Q: What does DFT (r2SCAN) give for LaScRuO6 (P312)?
A: The Ru 4d PDOS per atom integrated over occupied states is 5.4, the mean energy of the filled ruthenium 4d states measured from the Fermi level is -4.83 eV, the O 2p PDOS per atom integrated over occupied states is 4.8 and the mean energy of the filled oxygen 2p states measured from the Fermi level is -2.66 eV.

Task: estimate the DFT (r2SCAN) result for Pd2BaGe (Cmcm).
Answer: Ba 5p PDOS per atom integrated over occupied states 6.0, mean energy of the filled barium 5p states measured from the Fermi level -14.17 eV, Pd 4d PDOS per atom integrated over occupied states 9.4, mean energy of the filled palladium 4d states measured from the Fermi level -3.25 eV, Ge 4s PDOS per atom integrated over occupied states 1.5 and mean energy of the filled germanium 4s states measured from the Fermi level -9.00 eV

Q: What does DFT (r2SCAN) give for ScMgPtGa (F-43m)?
A: The Sc 3d PDOS per atom integrated over occupied states is 2.0, the mean energy of the filled scandium 3d states measured from the Fermi level is -2.33 eV, the Pt 5d PDOS per atom integrated over occupied states is 9.1, the mean energy of the filled platinum 5d states measured from the Fermi level is -3.48 eV, the Ga 4s PDOS per atom integrated over occupied states is 1.4 and the mean energy of the filled gallium 4s states measured from the Fermi level is -6.64 eV.

Task: estimate the r2SCAN+rVV10 result for Np3ScCs4S8 (R-3m).
Answer: S 3p PDOS per atom integrated over occupied states 4.8 and sulfur 3p band centre (filled states only, valence band top at zero) -3.34 eV

Task: estimate the r2SCAN+rVV10 result for Rb2CaCdBr6 (P21/c).
Answer: Rb 4p PDOS per atom integrated over occupied states 6.0, rubidium 4p band centre (filled states only, valence band top at zero) -8.78 eV, Cd 4d PDOS per atom integrated over occupied states 10, cadmium 4d band centre (filled states only, valence band top at zero) -6.87 eV, Br 4p PDOS per atom integrated over occupied states 5.7 and bromine 4p band centre (filled states only, valence band top at zero) -0.91 eV

Q: What does r2SCAN+rVV10 give for C13H7F4N (P21)?
A: The C 2p PDOS per atom integrated over occupied states is 2.6, the carbon 2p band centre (filled states only, valence band top at zero) is -5.30 eV, the H 1s PDOS per atom integrated over occupied states is 0.7, the hydrogen 1s band centre (filled states only, valence band top at zero) is -6.13 eV, the N 2p PDOS per atom integrated over occupied states is 3.5 and the nitrogen 2p band centre (filled states only, valence band top at zero) is -3.77 eV.

Q: What does r2SCAN+rVV10 give for ScK3Sb2 (Ibam)?
A: The K 3p PDOS per atom integrated over occupied states is 6.0, the potassium 3p band centre (filled states only, valence band top at zero) is -14.71 eV, the Sc 3d PDOS per atom integrated over occupied states is 1.7, the scandium 3d band centre (filled states only, valence band top at zero) is -1.06 eV, the Sb 5s PDOS per atom integrated over occupied states is 1.7 and the antimony 5s band centre (filled states only, valence band top at zero) is -7.99 eV.

Task: estimate the r2SCAN+U result for U2NaRb2O7 (Cmcm).
Answer: Rb 4p PDOS per atom integrated over occupied states 5.9, rubidium 4p band centre (filled states only, valence band top at zero) -10.51 eV, U 6d PDOS per atom integrated over occupied states 1.7, uranium 6d band centre (filled states only, valence band top at zero) -4.10 eV, U 5f PDOS per atom integrated over occupied states 2.5 and uranium 5f band centre (filled states only, valence band top at zero) -2.32 eV

Q: What does r2SCAN+rVV10 give for C8H14O4 (P1)?
A: The C 2p PDOS per atom integrated over occupied states is 2.8, the carbon 2p band centre (filled states only, valence band top at zero) is -4.03 eV, the H 1s PDOS per atom integrated over occupied states is 0.6, the hydrogen 1s band centre (filled states only, valence band top at zero) is -4.43 eV, the O 2p PDOS per atom integrated over occupied states is 4.7 and the oxygen 2p band centre (filled states only, valence band top at zero) is -3.27 eV.

Q: What does DFT (r2SCAN) give for Pt2MoGe2Si (Pmc21)?
A: The Mo 4d PDOS per atom integrated over occupied states is 5.6, the mean energy of the filled molybdenum 4d states measured from the Fermi level is -2.87 eV, the Pt 5d PDOS per atom integrated over occupied states is 8.9, the mean energy of the filled platinum 5d states measured from the Fermi level is -4.36 eV, the Ge 4s PDOS per atom integrated over occupied states is 1.4 and the mean energy of the filled germanium 4s states measured from the Fermi level is -9.56 eV.

Q: What does r2SCAN+rVV10 give for C14H16CdN2O6S (C2/c)?
A: The N 2p PDOS per atom integrated over occupied states is 3.7, the nitrogen 2p band centre (filled states only, valence band top at zero) is -4.23 eV, the H 1s PDOS per atom integrated over occupied states is 0.6, the hydrogen 1s band centre (filled states only, valence band top at zero) is -5.57 eV, the Cd 4d PDOS per atom integrated over occupied states is 10 and the cadmium 4d band centre (filled states only, valence band top at zero) is -6.48 eV.

Q: What does r2SCAN+rVV10 give for PbMgI4 (C2/m)?
A: The Pb 6s PDOS per atom integrated over occupied states is 2.0, the lead 6s band centre (filled states only, valence band top at zero) is -7.04 eV, the Pb 6p PDOS per atom integrated over occupied states is 1.6, the I 5p PDOS per atom integrated over occupied states is 5.4 and the iodine 5p band centre (filled states only, valence band top at zero) is -1.90 eV.

Q: What does DFT (r2SCAN) give for VTi5C6 (C2/m)?
A: The Ti 3d PDOS per atom integrated over occupied states is 2.7, the V 3d PDOS per atom integrated over occupied states is 3.7, the mean energy of the filled vanadium 3d states measured from the Fermi level is -3.47 eV, the C 2p PDOS per atom integrated over occupied states is 3.3 and the mean energy of the filled carbon 2p states measured from the Fermi level is -3.51 eV.

Q: What does DFT (r2SCAN) give for SnInPd4 (C2/m)?
A: The Sn 5s PDOS per atom integrated over occupied states is 1.3, the mean energy of the filled tin 5s states measured from the Fermi level is -8.36 eV, the Sn 5p PDOS per atom integrated over occupied states is 2.6 and the mean energy of the filled tin 5p states measured from the Fermi level is -3.99 eV.

Task: estimate the DFT (r2SCAN) result for Al2Pd2Sr (P4/nmm).
Answer: Pd 4d PDOS per atom integrated over occupied states 9.4, mean energy of the filled palladium 4d states measured from the Fermi level -3.60 eV, Al 3p PDOS per atom integrated over occupied states 2.2 and mean energy of the filled aluminum 3p states measured from the Fermi level -2.68 eV

Q: What does DFT (r2SCAN) give for MnRh14Zn (Amm2)?
A: The Mn 3d PDOS per atom integrated over occupied states is 5.5, the mean energy of the filled manganese 3d states measured from the Fermi level is -2.95 eV, the Rh 4d PDOS per atom integrated over occupied states is 8.2, the mean energy of the filled rhodium 4d states measured from the Fermi level is -3.02 eV, the Zn 3d PDOS per atom integrated over occupied states is 10 and the mean energy of the filled zinc 3d states measured from the Fermi level is -7.20 eV.